[r2SCAN meta-GGA] Cu3ZnO4 in P-1: calculated least direct gap = 0.57 eV
[DFT (PBEsol)] CdPo (010) surface in Pnnm: surface energy = 0.15 J/m2
[r2SCAN+U+rVV10] BaFe2O3(OH)2·9H2O in P-1: largest atomic moment = 3.69 μB, magnetisation = 0.00 T, lead of parallel spins over the best other order = -240 meV per magnetic atom
[HSE06 hybrid DFT] wurtzite MnO in P63mc: calculated band gap = 1.96 eV [experiment: MnO (Fm-3m): band gap 3.6 eV (298 K)]
[r2SCAN meta-GGA] FeB3 in P-6m2: magnetic moment = 0.37 μB/atom
[r2SCAN meta-GGA] Sc2B in P42/mnm: density = 2.85 g/cm³, energy above competing phases = 285 meV/atom, cohesive energy = 4.91 eV/atom, states at Fermi level = 0.65 per eV per atom
[r2SCAN+rVV10] Sr2PtI2 in P-3m1: shear modulus = 9 GPa, Young's modulus = 24 GPa
[r2SCAN+U] Ga3TiO6 in C2/m: density = 4.68 g/cm³, energy above competing phases = 14 meV/atom
[r2SCAN+rVV10] ZnIn2SnO6 in R3: formation energy = -1.84 eV/atom
[r2SCAN meta-GGA] ZnRu2O5 in Imm2: magnetic moment = 0.00 μB/atom
[r2SCAN meta-GGA] ScV2Ge in Pmmm: formation energy = -0.47 eV/atom
[LAK] Ca2Mg3ZnP4 in P-3m1: volume = 21.0 Å³/atom